Computed values

| Compound | Space group | System | Method | Remark | CBM effective mass [m₀] |
|---|---|---|---|---|---|
| Cd3S2Se | Cm | - | LDA | - | 0.08 |
| Cd3 Ge1 In2 O8 | Cm | -3% strain along the [100] axis, no transverse cell relaxation | PBE | - | 0.17 |
| Hf1 O4 Ti1 | I4̄m2 | +1.2% (001) biaxial strain | r2SCAN | doubtful | 0.83 |
| N8 Si5 Zr1 | I4̄ | - | GFN1-xTB (tight binding) | - | 4.13 |